Calculated properties

[r²SCAN] trigonal CCr2 (#164): wavenumber of the lowest-lying optical phonon at the Brillouin zone centre (negative if imaginary) = 261.6 cm-1
[PBEsol] tetragonal FH2Sc (#123): elastic stiffness coefficient c13 = 8.58 GPa, elastic stiffness coefficient c33 = 283.8 GPa, elastic stiffness coefficient c44 = 13.27 GPa, Poisson's ratio from the Hill-averaged bulk and shear moduli = 0.300, speed of sound (longitudinal, polycrystalline) = 7.150 km/s, polycrystalline shear wave velocity = 3.819 km/s